Within B3LYP-D4/C-PCM, the intermediate in the aqueous cleavage of the Si-Si bond of Si(SiH3)F2-SiH3 (a cluster model of silicon) by F⁻ (no further explicit waters, etchant at 1 mol/L, associative path; at this point: adduct) is found to have a Si-Si bond distance (bond to the leaving group) of 2.358 Å.
Within ωB97X-D3(BJ), an intermediate of the gas-phase reaction CoCp(CO) + Si(OH)3(Si(OH)3) → Co(Si(OH)3)2Cp(CO) (triplet, with both the old and the new bonds; second reactant: a molecular model of an oxygen vacancy, which is an Si-Si bond; surface modeled: silica) is found to have an internuclear distance R(Si-Si) of the bond that undergoes scission of 2.53 Å, a Mayer bond order of the silicon–silicon bond that breaks during the reaction of 0.50, a Co–Si distance for the shorter bond formed in the reaction of 2.36 Å, a Co-Si Mayer index, shorter of the reaction's new bonds of 0.59, a Co–Si distance for the longer bond formed in the reaction of 2.37 Å and a Mayer bond order of the longer Co-Si bond formed in the reaction of 0.46.
the first transition state in the aqueous cleavage of the Si-Si bond of SiH(OSiH3)(SiH3)-SiH3 (a cluster model of silicon's native oxide) by water (helped by H3PO4) (3 further explicit waters, etchant at 1 mol/L, associative path; at this point: Si-O forms and H transfer) was studied in B3LYP-D4/C-PCM, where its Si-Si bond distance (bond to the leaving group) equals 2.425 Å, its imaginary frequency magnitude equals 88 cm^-1, its incipient Si–O bond length equals 1.862 Å and its angle between the forming bond and the leaving-group bond equals 89 °.